Crystal	Symmetry	System	Theory	Remark	Result
Pca2₁ HfO$_2$ with 6.25% Ca on cation sites, compensated by vacancies on 3.12% of O sites	-	(001) film with ε$_{xx}$ = ε$_{yy}$ = +2% in the film plane, one Hf$_{30}$Ca$_2$O$_{62}$ SQS supercell, all polar units switched together via the tetragonal phase	r2SCAN+rVV10	not checked against measurements	polarisation switching barrier 52.0 meV per formula unit; E$_{reversed}$ − E$_{initial}$ (dopants fixed in place) 33.9 meV per formula unit; ½ΔP on switching, c-axis component 38.0 μC/cm2
Al(100) surface carrying 9.4 adsorbed sulfur atoms per nm², with no termination before adsorption	-	A = 1.27 nm² per surface cell	r2SCAN+rVV10	a rebuilt layer, which a real surface needn't reach	mean Bader charge before modification of surface Al bonded to 2 S of the added atoms 0.00 e; mean QTAIM (Bader) atomic charge of surface Al in the modified surface, 2 added S attached 1.09 e; average backbond length to Al before the modification for surface Al bound to 2 of the added S (intact backbonds only) 2.841 Å; d$_{bb}$(Al–Al), mean over intact back bonds, after modification, surface Al bonded to 2 added S 2.941 Å
bare β-Si3N4(10-10)	-	Si atom (bonded to 3 C and N) of intact adsorbed SiMe3(NMe2), coverage 0.76 per nm²	r2SCAN ΔSCF on r2SCAN+rVV10 geometries	its lab check passed, but had no case like this; a bond of the surface opens	Si 2p3/2 core ionization energy (relative to the vacuum level of the surface with no adsorbate, calibrated using one experimental peak) 107.20 eV; Si 2p3/2 chemical shift referenced to the substrate's own Si 2p3/2 line -0.19 eV; Si 2p3/2 XPS shift due to initial-state effects, measured from the substrate's own peak -0.57 eV; Si 2p3/2 core-level shift from the substrate line (final-state part only) 0.38 eV
LaAlO$_3$ (amorphous)	-	one Kr atom, most favorable site in one cell, center to nearest glass atom 2.52 Å before insertion, shortest contact after insertion 2.76 Å for Kr–O, no thermal motion	r2SCAN+rVV10	a learned potential made the glass	net charge on the Kr atom by Bader partitioning 0.00 e; maximum host-atom displacement 0.35 Å; deformation energy of the glass 0.51 eV
LaCl3(10-10)	-	reaction La(OiPr)2* + Cl* + iPrOH(g) → La(OiPr)3* + HCl(g) at a top La atom (originally bonded to 8 Cl), 1.96 nm² cell	rev-vdW-DF2//r2SCAN+rVV10	not checked against measurements	reaction energy of the ligand uptake step 0.62 eV
HCl-dosed m-HfO$_2$($\bar{1}$11), initially clean, at an uptake of 3.1 HCl nm⁻²	-	A = 1.31 nm² per surface cell	r2SCAN+rVV10	a rebuilt layer, which a real surface needn't reach	vacuum level shift relative to the unmodified surface, referenced to the electrostatic potential deep in the slab 0.27 eV
cubic yttrium(III) oxide	-	calcium at the yttrium position next to a missing oxygen atom, charge 0, spin 1/2, on the Y site with 6 O at a mean 2.28 Å, about C1 symmetry, nucleus: Y with 5 O at 2.20 to 2.31 Å, 4.24 Å from the atom with the most spin	r2SCAN on HSE06 geometries	-	Voronoi spin population of the atom 0.226 electrons
Si(100)-(2×1), with one H on each dimer atom	-	band of the wag of H bonded to two B (mixed with the bend of BH bonded to B and Si; wag of BH2 bonded to B; the higher in wavenumber of 2 such; one mode per cell) at the reacting site after the step Si-H* + B2H6 → Si-B2H5* + H2, 1.2 nm² cell	GGA-PBEsol	the product may have lower forms	wave number (harmonic) 900 cm-1
amorphous InGaZnO4 with 6.9 OH per nm²	-	surface Ga atom (bonded to 3 O, and to N of the adsorbate; 1.1 Å below the adsorbate-free surface's top heavy atom) beside intact adsorbed SiH2(NEt2)2, coverage 0.43 per nm²	HSE06 ΔSCF on r2SCAN+rVV10 geometries	its lab check passed, but had no case like this; one small patch, and a learned potential made the glass; the surface is metastable, as it has a lower form; its calibration, in a metal, may not carry over; at best metastable, as a reacted form is lower; a bond of the surface opens	Ga 2p3/2 core ionization energy (relative to the vacuum level of the surface with no adsorbate, calibrated using one experimental peak) 1122.33 eV
the reaction Hf(N(CH3)2)3(NH3)(Cp)* → Hf(HN(CH3)2)(N(CH3)2)2(NH2)(Cp)* on Hf/N-terminated HfN(100)	-	-	harmonic transition-state theory on rev-vdW-DF2	this method missed its lab check on barriers; a much lower path may exist	base-10 logarithm of the forward reaction rate constant in s⁻¹ at 200 °C -4.0; base-10 logarithm of the forward reaction rate constant in s⁻¹ at 300 °C -1.0; base-10 logarithm of the forward reaction rate constant in s⁻¹ at 400 °C 1.0; log₁₀ of the backward rate constant k$_b$ (s⁻¹) at 300 °C -7.9
Al(CH3)2Cl adsorbed on Al/Co-terminated CoAl(110) precovered with 6.6 CH3 per nm²	-	0.91 nm² cell	optB88-vdW//rev-vdW-DF2	the same calculation in rev-vdW-DF2 missed its lab check on clean surfaces; the layer rearranges into a higher form than its reference, and a lower one may exist; an adsorbed state may be short-lived	adsorption energy (negative values indicate binding) -0.52 eV
tetragonal TiAl$_3$ (titanium trialuminide)	I4/mmm	vacancy-mediated beryllium diffusion, replacing aluminum, with an aluminum-site vacancy as its partner	r²SCAN	in the lowest pair an atom of Ti has filled the Al vacancy and left its own site empty	QTAIM charge of Be in the ground-state configuration 0.03 e; magnetic moment of Be in the lowest-energy state 0 μB; relaxation volume in the lowest-energy state -7.9 Å3; shortest Be-Al distance in the lowest-energy state 2.55 Å; shortest Be-Ti distance in the lowest-energy state 2.78 Å
cubic Ag (elemental silver)	Fm$\bar{3}$m	free-standing 0.71 nm thick (111) film, 3 atomic layers thick, top surface covered by an ordered chlorine overlayer at 6.9 atoms nm⁻²	r²SCAN	this method missed its lab check on elements' work functions	average work function of the top and bottom surfaces 5.33 eV
monoclinic zirconium oxide	-	fluorine at the oxygen position next to strontium at the zirconium position, charge 0, spin 1/2, on the O site with 3 Zr at a mean 2.09 Å, about C1 symmetry, nucleus: F with 2 Zr at 2.09 to 2.23 Å and 1 Sr at 2.30 Å, part of the defect, 3.1 Å from the atom with the most spin	HSE	this charge is never the stable one; in a test radical the isotropic part was over 25% off the all-electron value	¹⁹F isotropic hfc constant -0.76 MHz; anisotropic ¹⁹F hyperfine constant b (A∥ = a + 2b) 1.73 MHz
grain-boundary Cl in fcc Au, S11 (113)[1$\bar{1}$0] symmetric tilt boundary	-	replacing Au at the most open boundary site, coverage of one solute atom per 0.71 nm²	r²SCAN	this method missed its lab check	dopant or impurity segregation energy, bulk Au substitutional site as zero (negative if trapped) -0.22 eV
wurtzite aluminium nitride	P6$_3$mc	titanium at the aluminum position next to zirconium at the aluminum position, most favourable atomic arrangement for each defect charge	r²SCAN	not checked against measurements	minimum principal component of the elastic dipole tensor, charge state +1, Fermi level at the valence band maximum (positive for expansion) 12.8 eV; P$_2$ (principal elastic dipole components ordered P$_1$ ≤ P$_2$ ≤ P$_3$, positive = expansive), q = +1, E$_F$ = E$_{VBM}$ 18.0 eV; highest principal component of the elastic dipole tensor, P$_{max}$ (charge state +1, Fermi level at the valence band maximum, positive for expansion of the host) 19.0 eV